Compound, System, Theory, Remark, Result
Se on S's site in free-standing monolayer GaS, -, DFT-HSE06, "such sites, shapes and spins missed their lab check", "spin magnetic moment per supercell, charge state +1 1 μB; minimum Se–Ga distance for defect charge +1 2.44 angstrom; Bader charge on Se (q = +1) -0.70 e; spin magnetic moment per supercell, charge state 0 0.0 μB; minimum Se–Ga distance for defect charge 0 2.45 angstrom; Bader charge on Se (q = 0) -0.75 e"
oxygen vacancy near the a-Al₂O₃/a-InGa₃Zn₂O₈ interface, "2.4 Å into the amorphous InGa3Zn2O8 from interface 1, at a site bonded to 2 Ga + 2 Zn", DFT-HSE06, one site in one model, total spin moment in charge state 0 0.00 μB; min. Ga-Zn distance across vacancy (charge state 0) 2.43 angstrom
near-interface N vacancy in SiO₂/GaN(11̄00), "4.4 Å into the GaN from interface 2, at a site bonded to 4 Ga", DFT-HSE06, one site in one model, "total spin moment in charge state 0 1 μB; R_min(Ga-Ga) across the vacancy (charge 0) 2.85 angstrom; maximum Hirshfeld spin moment on a single atom (Ga), charge state 0 0.16 μB"
O vacancy with 2 added F atoms near the amorphous HfO₂/amorphous InGa₃Zn₂O₈ interface, 1.0 Å into the amorphous HfO2 from interface 1, DFT-HSE06, one site in one model, "total spin moment in charge state +1 1 μB; maximum Hirshfeld spin moment on a single atom (O), charge state +1 0.56 μB"